LAK on r2SCAN geometries run on amorphous In-Ga-Zn-O (In:Ga:Zn = 3:1:1), In atom (bonded to 6 O; to 5 O without the defect; 2.77 Å from the defect) at interstitial H (charge -1; as a hydroxyl; nearest metals Ga at 2.6 Å, Ga at 2.7 Å, In at 2.7 Å, In at 2.8 Å and In at 3.2 Å) (remark: such values missed their lab check, which had only other elements; a learned potential made the glass; metals trap two of the electrons, and in HSE06 such forms are almost never as stable as charge +1; the sign means little, as η is near 1) finished: ¹¹⁵In quadrupole coupling C_Q (eQV_zz/h) = -150 MHz
HSE06 on r2SCAN geometries run on amorphous indium-gallium oxide (2:1 In:Ga), In atom (bonded to 5 O; to 6 O without the defect; 1.98 Å from the defect) at an O vacancy with one H 4.3 Å away (charge -1; as H on metal; the missing O was bonded to 2 In and 1 Ga; the metals nearest to the vacant site are In at 1.8 Å, In at 2.0 Å, In at 2.2 Å, In at 2.3 Å and In at 3.8 Å) (remark: such values missed their lab check, which had only other elements; a learned potential made the glass; it may ionize in a larger cell; metals trap two of the electrons, and in HSE06 such forms are almost never as stable as charge +1) finished: ¹¹⁵In quadrupole coupling C_Q (eQV_zz/h) = -162 MHz
HSE06 on r2SCAN geometries run on amorphous In-Ga-Zn-O (In:Ga:Zn = 3:2:1), In atom (with a share of the trapped electrons; neighbours O at 2.14, 2.19, 2.20 and 2.29 Å; nearest metal Ga at 2.58 Å; 1.57 Å from the defect) at an O vacancy (charge 0; the missing O was bonded to 1 In, 2 Ga and 1 Zn; nearest metals In at 1.6 Å, Ga at 1.6 Å, Ga at 2.7 Å, Zn at 3.1 Å and Ga at 3.2 Å) (remark: such values missed their lab check, which had only other elements; a learned potential made the glass; the structure isn't a minimum in HSE06) finished: ¹¹⁵In quadrupole coupling C_Q (eQV_zz/h) = -173 MHz, η (EFG) = 0.55
LAK on r2SCAN geometries run on amorphous indium-zinc oxide (5:1 In:Zn), In atom (bonded to 6 O and 1 H; to 6 O without the defect; 1.98 Å from the defect) at interstitial H (charge -1; as H on metal; nearest metals In at 1.9 Å, In at 2.0 Å, In at 2.9 Å, Zn at 3.1 Å and Zn at 3.4 Å) (remark: such values missed their lab check, which had only other elements; a learned potential made the glass; usually not the lowest form at this charge) finished: ¹¹⁵In quadrupole coupling C_Q (eQV_zz/h) = -163 MHz
HSE06 on r2SCAN geometries run on In₂O₃ in the amorphous phase, In atom (bonded to 4 O at 2.08 to 2.13 Å), pristine structure from quench run 7 (remark: such values missed their lab check, which had only other elements; a learned potential made the glass) finished: ¹¹⁵In quadrupole coupling C_Q (eQV_zz/h) = 318 MHz
HSE06 on r2SCAN geometries run on amorphous indium-zinc oxide (1:3 In:Zn), In atom (bonded to 5 O at 2.06 to 2.19 Å), pristine structure from quench run 7 (remark: such values missed their lab check, which had only other elements; a learned potential made the glass) finished: ¹¹⁵In quadrupole coupling C_Q (eQV_zz/h) = 185 MHz
LAK on r2SCAN geometries run on amorphous indium-zinc oxide (1:2 In:Zn), In atom (neighbours O at 2.08, 2.10, 2.11 and 2.16 Å; H at 1.83 Å; nearest metal Zn at 2.85 Å; 1.83 Å from the defect) at interstitial H (charge -1; as H on metal; nearest metals In at 1.8 Å, Zn at 1.9 Å, Zn at 2.1 Å, In at 2.9 Å and In at 2.9 Å) (remark: such values missed their lab check, which had only other elements; a learned potential made the glass; usually not the lowest form at this charge) finished: ¹¹⁵In quadrupole coupling C_Q (eQV_zz/h) = 235 MHz, η (EFG) = 0.31
HSE06 on r2SCAN geometries run on amorphous In-Ga-Zn oxide (In:Ga:Zn = 4:2:3), In atom (with a share of the trapped electrons; neighbours O at 2.14, 2.22, 2.27 and 2.36 Å; nearest metal In at 2.84 Å; 1.84 Å from the defect) at an O vacancy holding one H (charge -1; as H on metal; the missing O was bonded to 2 In and 1 Ga; nearest metals In at 1.8 Å, In at 1.8 Å, Ga at 2.1 Å, In at 3.1 Å and Ga at 3.2 Å) (remark: such values missed their lab check, which had only other elements; a learned potential made the glass; it may ionize in a larger cell; metals trap two of the electrons, and in HSE06 such forms are almost never as stable as charge +1; the sign means little, as η is near 1) finished: ¹¹⁵In quadrupole coupling C_Q (eQV_zz/h) = 215 MHz, η (EFG) = 0.90